HISS gives an O vacancy near the interface of amorphous SiO2 on monolayer MoS2 (4.0 Å into the amorphous SiO2 from interface 2, at a site bonded to 2 Si) (remark: one site in one model; one charge is only metastable; the same calculation in HSE06 missed its lab check) a trap level Et(+2/+1) measured from EV of the MoS2 monolayer of -0.11 eV, a trap level Et(+2/0) measured from EV of the MoS2 monolayer of -0.27 eV and a trap level Et(+1/0) measured from EV of the MoS2 monolayer of -0.42 eV.